Computed values

Calculations on FNd3O4 (R-3m) (temperature: 300) with r²SCAN yield a c-axis κ_lat at 300 K from first-principles Boltzmann transport (r²SCAN) of 2.66 W m-1 K-1.
Calculations on chalcopyrite lithium gallium telluride with r2SCAN+rVV10 yield a density of 4.67 g/cm³, a decomposition energy (negative if stable) of -20 meV atom⁻¹ and an atomisation energy per atom of 3.13 eV/atom.
With r2SCAN+rVV10, we obtain for a (01-12)-oriented At3PbRb surface (R3c) (remark: perhaps lowered by a distortion) a surface energy per unit area of 0.18 J/m2.
Calculations on Se2Te (C2) with Boltzmann equation in r2SCAN+rVV10 yield a proportion of κ_L due to wave-like phonon tunnelling at 300 K (Boltzmann equation, r2SCAN) of 1.89 %, an anisotropy factor κ_lat(max)/κ_lat(min) at T = 300 K from the BTE with the r2SCAN meta-GGA of 3.31, a r2SCAN BTE phonon thermal conductivity κ_ph in the direction of poorest heat conduction at 300 K of 1.11 W m-1 K-1, a r2SCAN BTE mode-averaged phonon linewidth normalized by frequency at 300 K of 2.09 % and a r²SCAN+rVV10 κ_l,avg at T = 300 K of 2.11 W m-1 K-1.
Calculations on La3S4 (I-43d) with r²SCAN yield a magnetic moment per atom of 0.00 Bohr magnetons per atom.
Calculations on As4Li3Mn4 (P-42m) with r²SCAN yield a largest local moment of 3.93 Bohr magnetons, a magnetization of 0.00 T, an absolute spin polarisation at the Fermi level of 0.00 % and a ferromagnetic stabilization energy relative to the lowest competing magnetic order of -307 meV per magnetic atom.
With r2SCAN+rVV10, we obtain for CdGe6Te7 (R3) a volume of 27.2 A^3/atom.
Calculations on Ga2Sb2Te5 (P-3m1) with r2SCAN+rVV10 yield a volume of 32.1 A^3/atom.
Calculations on Cr3LaO6 (Cmcm) (temperature: 600) with Boltzmann equation in r2SCAN+U yield an average phonon linewidth-to-frequency ratio at 600 K from the Boltzmann transport equation with r2SCAN+U of 1.42 % and a relative contribution of phonon coherences to the lattice thermal conductivity at 600 K (BTE, r2SCAN+U) of 3.73 %.
With perturbation theory (r2SCAN), we obtain for ZnAlSbTe (R3m) an ε_∞ used in AMSET of 9.0.
Calculations on Al4LaSb5 (P3m1) with r²SCAN yield a volume of 31.0 A^3/atom.
Calculations on AlAsGe2Si2 (Pmn21) with Slack's formula on r2SCAN+rVV10's elastic constants yield a κ_L (Slack, 300 K) of 8.6 W m-1 K-1.
Calculations on Cr3Mg16S19 (R-3m) with r²SCAN yield a density of 2.92 g/cm³, a decomposition energy (negative if stable) of 16 meV atom⁻¹ and an atomisation energy per atom of 4.00 eV/atom.
Calculations on germanium monotelluride (GeTe) (P63mc) with HSE06 with spin-orbit coupling yield a computed E_gap of 0.45 eV. In the lab, GeTe (R3m) shows an optical gap of 0.8 eV (crystalline, approximate absorption edge, probably Burstein-shifted above the true gap).
With r2SCAN+rVV10, we obtain for AgGeMg2PdSb (R3m) a heat of formation of -0.33 eV/atom.
With r2SCAN+rVV10, we obtain for luzonite-type As4GaIn3 (P-43m) a shear elastic modulus of 32 GPa and a modulus of elasticity of 82 GPa.
Calculations on AlSi3C3N (P3m1) (temperature: 300, grain: 20) with HSE yield a lattice part of the thermal conductivity parallel to c at 300 K (Boltzmann transport theory, HSE06 hybrid DFT) of 205.59 W m-1 K-1.
Calculations on orthorhombic zirconium(IV) nitride with r2SCAN with the gap of HSE06, with independent particles yield a film extinction coefficient at 248 nm of 1.47 and a n_film(248 nm) of 2.99.
With HSE, we obtain for C2Li2ScY (P-4m2) (temperature: 300) a κ_L along the highest-κ_L direction (BTE, HSE06, 300 K) of 22.40 W m-1 K-1, an orientation-averaged phonon thermal conductivity at 300 K excluding phonon-isotope scattering (BTE with the HSE06 hybrid functional) of 21.99 W m-1 K-1, a 4ph share of the total scattering rate of heat-carrying phonons at 300 K (HSE06 phonon BTE) of 8.8 %, a mean free path above which phonons carry half of the heat at 300 K (Boltzmann transport, HSE06) of 58.6 nm, a κ_L along a at 300 K (HSE06, BTE) of 22.40 W m-1 K-1 and a BTE-calculated LTC along the b axis at 300 K using HSE06 of 22.40 W m-1 K-1.
Calculations on AcCuO2 (R-3m) with r2SCAN+U yield a volume of 19.8 A^3/atom.
Calculations on C4Na (P-1) with r2SCAN+rVV10 yield a computed E_gap of 0.00 eV.
Calculations on hafnium dichloride (HfCl2) (P63/mmc) with HSE06+D3 yield a HSE06 Raman shift of the most intense line of 238 cm-1, a Raman scattering efficiency of the strongest peak above 50 cm⁻¹ (HSE06) of 1277.8 10⁻⁹ per cm and steradian, a HSE06 Raman efficiency summed over all non-longitudinal modes above 50 cm⁻¹ of 2016.1 10⁻⁹ per cm and steradian, a strongest-peak-to-total Raman area ratio A_peak/A_total (HSE06) of 63 % and a maximum phonon frequency ω_max at Γ (HSE06, no NAC) of 341 cm-1.
Calculations on HfO4Sn (Pmc21) with PBE0 yield an electronic contribution to the dielectric constant of 3.58, a frequency of the softest optical mode at the Brillouin-zone center of 26 cm-1 and a highest phonon frequency at Γ with the non-analytical term correction of 776 cm-1.
Calculations on scandium monocarbide (ScC) (C2/c) with anisotropic Eliashberg theory in PBEsol yield an anisotropic Eliashberg T_c of 3.9 K.
Calculations on Al6Ge4O15 (R3) (temperature: 300) with Boltzmann equation in r2SCAN yield a BTE-calculated mean phonon thermal conductivity κ_ph at 300 K using the r²SCAN functional of 24.27 W m-1 K-1, a lattice thermal conductivity along the least conductive direction at 300 K (r2SCAN) of 15.61 W m-1 K-1, a maximum-to-minimum directional phonon thermal conductivity ratio at 300 K from the r²SCAN functional of 1.8, a mode-averaged phonon linewidth normalized by frequency at 300 K with the r2SCAN meta-GGA of 0.8 % and a proportion of κ_L due to wave-like phonon tunnelling at 300 K (Boltzmann equation, r2SCAN) of 1.68 %.
With r²SCAN, we obtain for Lu3N4Zr (P63/mmc) a K_0 of 203 GPa.
With r²SCAN, we obtain for sodium lutetium fluoride (NaLuF4) (P3) a density of 6.56 g/cm³, a decomposition energy (negative if stable) of -41 meV atom⁻¹ and an atomisation energy per atom of 5.44 eV/atom.
With HSE, we obtain for Ta2Si4O13 (P321) a computed direct gap E_g^dir of 6.28 eV and a computed band gap with SOC of 6.14 eV.
Calculations on Aurivillius-phase SrBi2Ta2O9 (Cmc21) with HSE yield a computed direct gap E_g^dir of 3.81 eV, a computed band gap with SOC of 3.78 eV, a density of 8.60 g/cm³ and a decomposition energy (negative if stable) of -12 meV atom⁻¹. In the lab, SrBi2Ta2O9 (Cmc21) shows a band gap of 3.94 eV (photoconductivity) and a density of 8.785 g/cm³ (orthorhombic layered perovskite, theoretical density from lattice constants).
Calculations on Ga3OBr5 (P-1) with r2SCAN+rVV10 yield a volume of 28.8 A^3/atom.
Calculations on Co4MnScSn2 (I41/amd) with GGA-PBEsol yield a K_0 of 173 GPa.
Calculations on Cd2NbO6Ti (R-3) with HSE yield a magnetic moment per atom of 0.00 Bohr magnetons per atom.